[mBJ] In4SiO8 (space group C2/m) (remark: doubtful): harmonic mean of the directional hole effective masses = 6.364 m0